DFT (r2SCAN) run on Zr4Pt2In5 (P2/m) finished: bare Drude plasma energy = 3.03 eV, minimum unscreened ħω_p over polarizations = 2.26 eV, lowest volume plasmon energy Ep = 13.51 eV, solar energy absorption of an opaque layer = 43 %, light transmittance τv of a 10 nm layer = 20 %, width of the hyperbolic frequency range = 0.00 eV
r2SCAN+rVV10 run on cubic La3Te4 (I-43d, no. 220) finished: interband imaginary permittivity ε″ at 3 eV = 9.0, interband imaginary permittivity ε″ at 5 eV = 9.4
DFT (r2SCAN) run on orthorhombic Cu2HfGe (Cmcm, no. 63) finished: principal component of the electric field gradient at the copper site = 1.24 ×10²¹ V/m², EFG asymmetry parameter η at the Cu site = 0.80, magnitude of CQ(Cu) = 6.62 MHz, frequency of the uppermost Cu NQR line = 3.65 MHz, principal component of the electric field gradient at the hafnium site = 5.26 ×10²¹ V/m², EFG asymmetry parameter η at the Hf site = 0.69
hybrid DFT (HSE06) run on EuGeSbO6 (P312) finished: calculated minimum direct energy gap = 3.37 eV
DFT (r2SCAN) run on Y2ScRhAl3Si2 (Amm2) finished: Y 4d PDOS at EF (states/eV/Y atom) = 0.43, Sc 3d PDOS at EF (states/eV/Sc atom) = 0.54, Rh 4d PDOS at EF (states/eV/Rh atom) = 0.28, Al 3p PDOS at EF (states/eV/Al atom) = 0.16, Si 3p PDOS at EF (states/eV/Si atom) = 0.080
DFT (r2SCAN) run on tetragonal Ti4NiAg (P4/mmm, no. 123) finished: principal component of the electric field gradient at the nickel site = -1.82 ×10²¹ V/m², EFG asymmetry parameter η at the Ni site = 0.00, magnitude of CQ(Ni) = 7.11 MHz, frequency of the uppermost Ni NQR line = 3.56 MHz, principal component of the electric field gradient at the silver site = -4.96 ×10²¹ V/m², EFG asymmetry parameter η at the Ag site = 0.00
DFT (r2SCAN) run on monoclinic Sr4Pd2Ag5 (P2/m, no. 10) finished: occupation n_4d per Pd atom = 9.7, band center ε_4d − EF of occupied Pd states = -2.58 eV, occupation n_4d per Ag atom = 9.9, band center ε_4d − EF of occupied Ag states = -4.86 eV
DFT (r2SCAN) run on orthorhombic La2AgAu3 (Imm2, no. 44) finished: L* = 77, CIE a* = -2, b* value = 7, chroma (C*ab) = 7
DFT (r2SCAN) run on C15 TbMn2 finished: Re(ε) at 633 nm = -2.8, dielectric loss factor ε″ at 633 nm wavelength = 16
DFT (r2SCAN) run on orthorhombic Cu5AlSi (Cmcm, no. 63) finished: bare Drude plasma energy = 5.61 eV, minimum unscreened ħω_p over polarizations = 5.05 eV, lowest volume plasmon energy Ep = 17.16 eV, plasmonic quality factor −ε1/ε2 at 633 nm = 0.52, solar energy absorption of an opaque layer = 33 %, light transmittance τv of a 10 nm layer = 23 %
DFT (r2SCAN) run on Mg2Ir2In (Immm) finished: NN Ir–Ir separation = 2.49 Å, shortest Ir–In bond length = 2.66 Å, shortest Mg–Ir bond length = 2.77 Å
r2SCAN+rVV10 run on monoclinic Cs3Rb2TlCl6 (C2/m, no. 12) finished: linear pressure coefficient of Eg = -45.1 meV/GPa, calculated slope of Eg versus the natural logarithm of volume = 0.82 eV, calculated direct band gap deformation potential ∂Eg,dir/∂ln V = 0.57 eV, bulk modulus of elasticity = 18.2 GPa